DFT results

RPBE//rev-vdW-DF2 run on reaction Ru(cymene)(tmm)* + O* → Ru(CH2C(CH)CH2)(cymene)* + OH* on Ru(0001) precovered with 5.0 O per nm², 1.59 nm² cell, cymene: p-cymene, tmm: trimethylenemethane (remark: the clean surface's cell may differ in width) finished: transition-state energy relative to that on the clean surface, both referenced to the gas phase = 0.60 eV
RPBE//rev-vdW-DF2 run on the reaction IrF6* + H* → IrF5* + HF* on Ir(211) precovered with 5.5 H per nm², 1.09 nm² cell (remark: only an estimate, as no saddle converged; it binds differently on the clean surface; the clean surface's value is doubtful) finished: transition-state energy relative to that on the clean surface, both referenced to the gas phase = 0.92 eV